Simulation summary

Fm-3m Pt(100) on Pnma SrNbO3(100), fit 4
functional: r2SCAN+rVV10
ideal work of separation (W_sep): 3.62 J/m²
smallest cross-interface atomic separation: 2.49 Å
CPD: 3.51 eV

hexagonal Ti(10-10)/rhombohedral NiS(10-11) interface
functional: r2SCAN+rVV10
ideal work of separation (W_sep): 5.06 J/m²
smallest cross-interface atomic separation: 2.34 Å
CPD: -1.20 eV